Computed values

## ordered Hf0.5Ti0.5O2 (I-4m2, #119), +1.6% biaxial strain in the (001) plane
HSEsol results
computed bandgap energy: 3.6 eV
experimental value: Hf0.5Ti0.5O2 (orthorhombic, Pbcn): optical gap = 3.42 eV (film, annealed, indirect allowed transition, XPS Hf:Ti 0.38:0.62, optical absorption)

## SnCdO2 (P4mm, #99)
PBE0@PBE results
computed bandgap energy: 1.8 eV

## ordered Ta0.25Nb0.75 (Fm-3m, #225), +1% biaxial strain in the (001) plane
PW91 results
computed bandgap energy: 0.0 eV

## In2Al3As2Sb3 (Cm, #8)
DFT (PBEsol) results
computed bandgap energy: 0.4 eV